Computed values

triniobium aluminide (space group Pm3̄n, no. 223), freestanding [110]-oriented nanowire, 0.58 nm in diameter,, 11-atom Al₃Nb₈ repeat unit
functional: PBEsol + non-self-consistent spin-orbit coupling on rescaled r²SCAN geometries
remark: partly reconstructed from the ideal cut; functionals differ widely on its moments; run without spin, though it may be magnetic
density of states at the Fermi level: 1.09 states/(eV atom)

zirconium(IV) carbide (space group Fm3̄m, no. 225), Zn hopping between interstitial positions
functional: optB86b-vdW on r²SCAN geometries
remark: not checked against measurements
migration barrier (in all three dimensions): 1.48 eV
solution energy at the highest saddle (against bulk Zn): 7.23 eV

amorphous Al₂O₃ bearing 7.2 fluorine atoms per square nanometer, C atom (bonded to H, 2 C and Mg; C-C 1.40 to 1.43 Å, C-Mg 2.42 Å) of intact adsorbed MgCp2, surface concentration Γ = 0.90 nm⁻²
functional: r²SCAN on r²SCAN+rVV10 geometries
remark: one small patch, and a learned potential made the glass; the surface is metastable, as it has a lower form; partly dissociated, with a bond stretched by over 18%; a bond of the surface opens
Bader charge of C (ground state): -0.23 e
Bader charge of C (with the core hole, counting its charge): -1.34 e
adsorbate's gain of Bader electrons with the core hole (which overstates the charge transfer): 0.10

aluminium nitride, (Ti(Al)–Mg(Al)) defect complex, charge +1, spin 1/2, about Cs symmetry, nucleus: Ti with 4 N at 1.88 to 1.93 Å, part of the defect, 4.99 Å from the atom with the most spin
functional: DD-PBE0 on HSE06 geometries
remark: not checked against measurements
quadrupole coupling eQVzz/h of ⁴⁷Ti: 11.7 MHz

amorphous indium-zinc oxide (2:1 In:Zn), O atom (neighbours In at 2.09 Å (which has 5 O), In at 2.17 Å (5 O), In at 2.19 Å (6 O), In at 2.35 Å (6 O)), quenched structure 7, no defects, broadening of 1 eV, energy axis shifted so the ZnO peak matches experiment
functional: r²SCAN with a full core hole
remark: such values missed their lab check; a learned potential made the glass
onset of the O K-edge absorption (where the cross-section reaches 0.25 Mb): 531.66 eV
centroid of the O K-edge absorption (over 528 to 548 eV): 538.39 eV
peak energy of the O K-edge absorption (1st of 3 peaks): 533.4 eV
peak energy of the O K-edge absorption (2nd of 3 peaks): 536.4 eV
peak energy of the O K-edge absorption (3rd of 3 peaks): 538.3 eV

clean (110) surface of molybdenum, band of the rock of CH3 bonded to N (the highest in wavenumber of 4 such; one mode per cell) at the reacting site after the step SiMe3(NMe2) → SiMe3* + NMe2*, computational cell 1.1 nm² in area
functional: r²SCAN+rVV10
remark: not checked against measurements; the product may have lower forms
infrared intensity (per cell, field normal to the surface): 3.8 km/mol

cadmium(II) telluride (space group F4̄3m, no. 216), missing cadmium atom at the tellurium-terminated core of the 30° Shockley partial, Burgers vector 1/6⟨112⟩ on the (111) glide plane, line ∥ ⟨110⟩, lowest core energy found, defect spacing 18.5 Å along the line
functional: DFT-r2SCAN
remark: not checked against measurements
transition level above the bulk valence band (0/-1, in the bulk): 0.14 eV
transition level above the bulk valence band (-1/-2, in the bulk): 0.30 eV

amorphous In-Ga-Zn-O (In:Ga:Zn = 5:1:3), O atom (bonded to 4 In; 2.75 Å from the defect) at an O vacancy holding one H (charge +1; as H on metal; the missing O was bonded to 4 In; nearest metals In at 2.0 Å, In at 2.0 Å, In at 2.3 Å, In at 3.6 Å and In at 3.6 Å)
functional: DFT-r2SCAN
remark: not checked against measurements; a learned potential made the glass; without the cell's charged background, about 0.2 eV higher per unit of positive charge; with the core hole its sign may differ
initial-state O 1s binding-energy shift (relative to its element's mean in the defect-free film): 0.51 eV
initial-state O 1s binding-energy shift (relative to the same atom without the defect): 0.28 eV

initially bare α-quartz SiO2(0001), closed by siloxane bridges, after replacing 4.9 O per nm² by 2 Cl each, 1.44 nm² cell
functional: HSE06//r²SCAN+rVV10
remark: a rebuilt layer, which a real surface needn't reach
shift of the vacuum level from the unmodified surface (against the potential deep in the slab): 0.06 eV

gaseous W(CO)5(PMe3)⁻, doublet, anion of: pentacarbonyl(trimethylphosphine)tungsten
functional: ωB97X-D3(BJ)
remark: more diffuse functions might bind the anion more
highest Hirshfeld spin population on one carbonyl ligand: 0.24
Hirshfeld spin population on the trimethylphosphine ligand: 0.12

PtSSe/SnS₂ heterobilayer (PtSSe on top, ordered Se-Pt-S from the bottom) at the midpoint between the AbC AbC and AbC BcA stackings, sites labeled bottom to top, uppercase for anions and lowercase for cations, strained to the same lattice parameter
functional: r²SCAN+rVV10
remark: not checked against measurements
energy relative to AbC AbC stacking: 12.87 meV per unit cell
interlayer spacing between the facing atomic planes: 3.222 Å
electrostatic potential step (vacuum above minus below): -770.8 mV

amorphous In-Ga-Zn-O (In:Ga:Zn = 3:2:1), O atom (bonded to 2 In and 2 Ga; 2.74 Å from the defect) at interstitial H (charge +1; as a hydroxyl; nearest metals Ga at 2.4 Å, Ga at 2.6 Å, Ga at 2.6 Å, In at 2.6 Å and In at 2.9 Å)
functional: HSE06 on r²SCAN geometries
remark: such values missed their lab check; a learned potential made the glass
quadrupole coupling C_Q of ¹⁷O: -2.41 MHz